With r²SCAN, we obtain for HfNbPt6 (space group P6_3/mmc) a theoretical density of 18.86 g/cm^3, a decomposition energy ΔEd (compound minus competing phases) of 28 meV/atom, a crystal binding energy relative to isolated atoms of 6.77 eV atom⁻¹ and a DOS at EF of 0.42 per eV per atom.
Calculations on rock-salt ScAs (space group Fm-3m) with r²SCAN yield a theoretical density of 4.85 g/cm^3, a decomposition energy ΔEd (compound minus competing phases) of -408 meV/atom, a crystal binding energy relative to isolated atoms of 5.04 eV atom⁻¹ and a DOS at EF of 0.11 per eV per atom. As measured, it has a cohesive energy of 227 kcal/mol (six-coordinate structure).
Calculations on Mg2Ni3Zn (space group P6_3/mmc) with r²SCAN yield a theoretical density of 6.00 g/cm^3, a decomposition energy ΔEd (compound minus competing phases) of 2 meV/atom, a crystal binding energy relative to isolated atoms of 3.34 eV atom⁻¹ and a DOS at EF of 0.69 per eV per atom.
With r²SCAN, we obtain for Hf2Al3C4 (space group P6_3/mmc) a theoretical density of 7.65 g/cm^3, a decomposition energy ΔEd (compound minus competing phases) of 0 meV/atom, a crystal binding energy relative to isolated atoms of 6.61 eV atom⁻¹ and a DOS at EF of 0.09 per eV per atom.
Calculations on TmYO3 (space group C2) with r²SCAN yield a theoretical density of 7.03 g/cm^3 and a decomposition energy ΔEd (compound minus competing phases) of 3 meV/atom.
Calculations on GdMoO4Cl (space group C2/m) with r²SCAN+U yield a theoretical density of 4.70 g/cm^3 and a decomposition energy ΔEd (compound minus competing phases) of -27 meV/atom.
With GGA-PBEsol, we obtain for ScZrBi (space group I4/mmm) a theoretical density of 8.18 g/cm^3, a decomposition energy ΔEd (compound minus competing phases) of -21 meV/atom and a DOS at EF of 1.05 per eV per atom.
Calculations on Hf3MnIr2 (space group Cmmm) with r²SCAN yield a theoretical density of 16.09 g/cm^3, a decomposition energy ΔEd (compound minus competing phases) of 44 meV/atom, a crystal binding energy relative to isolated atoms of 6.83 eV atom⁻¹ and a DOS at EF of 0.28 per eV per atom.
Calculations on Co(VO)2(PO4)2 (space group P2_1/c) with r²SCAN+U yield a theoretical density of 3.72 g/cm^3 and a decomposition energy ΔEd (compound minus competing phases) of -30 meV/atom.
With rev-vdW-DF2, we obtain for Rb2OsO2F4 (space group I4/mmm) a theoretical density of 4.84 g/cm^3 and a decomposition energy ΔEd (compound minus competing phases) of 24 meV/atom.
Calculations on SmInS3 (space group Pmc21) with r²SCAN+rVV10 yield a theoretical density of 5.21 g/cm^3 and a decomposition energy ΔEd (compound minus competing phases) of 22 meV/atom. Experimentally, SmInS3 (orthorhombic, Pbam) has a density of 5.08 g/cm³ (directly measured density).
With r²SCAN+rVV10, we obtain for BaCaBr4 (space group P2/c) a theoretical density of 3.96 g/cm^3, a decomposition energy ΔEd (compound minus competing phases) of 27 meV/atom and a crystal binding energy relative to isolated atoms of 4.13 eV atom⁻¹.
With r²SCAN+rVV10, we obtain for Cs2MgSnTe4 (space group I-42m) a theoretical density of 4.93 g/cm^3, a decomposition energy ΔEd (compound minus competing phases) of -18 meV/atom and a crystal binding energy relative to isolated atoms of 3.06 eV atom⁻¹.
With r²SCAN+rVV10, we obtain for PaAs2 (space group P4/nmm) a theoretical density of 9.76 g/cm^3, a decomposition energy ΔEd (compound minus competing phases) of -151 meV/atom, a crystal binding energy relative to isolated atoms of 5.40 eV atom⁻¹ and a DOS at EF of 0.54 per eV per atom.
Calculations on Y2TiN3 (space group I4/mmm) with r²SCAN yield a theoretical density of 5.71 g/cm^3, a decomposition energy ΔEd (compound minus competing phases) of 186 meV/atom, a crystal binding energy relative to isolated atoms of 6.32 eV atom⁻¹ and a DOS at EF of 0.26 per eV per atom.
Calculations on MoOs3 (space group P6_3/mmc) with r²SCAN yield a theoretical density of 19.26 g/cm^3, a decomposition energy ΔEd (compound minus competing phases) of -7 meV/atom, a crystal binding energy relative to isolated atoms of 7.55 eV atom⁻¹ and a DOS at EF of 0.77 per eV per atom.
Calculations on CuNiMnO4 (space group P4_322) with r²SCAN+U yield a theoretical density of 5.67 g/cm^3 and a decomposition energy ΔEd (compound minus competing phases) of 42 meV/atom.
Calculations on Cd4ZnSe5 (space group I-4) with r²SCAN yield a theoretical density of 5.50 g/cm^3, a decomposition energy ΔEd (compound minus competing phases) of 4 meV/atom and a crystal binding energy relative to isolated atoms of 2.62 eV atom⁻¹.
With r²SCAN, we obtain for SiPN3 (space group P2_1) a theoretical density of 3.00 g/cm^3, a decomposition energy ΔEd (compound minus competing phases) of 10 meV/atom and a crystal binding energy relative to isolated atoms of 5.29 eV atom⁻¹.
Calculations on La2Ni4CuSb3 (space group P-4m2) with r²SCAN yield a theoretical density of 8.17 g/cm^3, a decomposition energy ΔEd (compound minus competing phases) of 17 meV/atom, a crystal binding energy relative to isolated atoms of 4.46 eV atom⁻¹ and a DOS at EF of 0.46 per eV per atom.
With r²SCAN, we obtain for BaIr2Ga2 (space group Fddd) a theoretical density of 10.17 g/cm^3, a decomposition energy ΔEd (compound minus competing phases) of -70 meV/atom, a crystal binding energy relative to isolated atoms of 5.04 eV atom⁻¹ and a DOS at EF of 0.05 per eV per atom.
Calculations on Sc2CdN (space group Pmmn) with r²SCAN yield a theoretical density of 5.39 g/cm^3, a decomposition energy ΔEd (compound minus competing phases) of 73 meV/atom, a crystal binding energy relative to isolated atoms of 4.66 eV atom⁻¹ and a DOS at EF of 0.30 per eV per atom.
With r²SCAN+U, we obtain for MnTaO4 (space group P-1) a theoretical density of 7.51 g/cm^3 and a decomposition energy ΔEd (compound minus competing phases) of -4 meV/atom.
Calculations on Ba7In3O2 (space group Cmmm) with r²SCAN yield a theoretical density of 5.52 g/cm^3, a decomposition energy ΔEd (compound minus competing phases) of 8 meV/atom, a crystal binding energy relative to isolated atoms of 3.52 eV atom⁻¹ and a DOS at EF of 0.54 per eV per atom.